{"compound": "cassiterite (SnO₂)", "system": "(001) slab, 6.5 Å thick film", "method": "revPBE+D3(BJ)", "ionisation energy [eV]": 6.93, "measured": "SnO2 (P42/mnm): ionisation energy 8.6 eV"}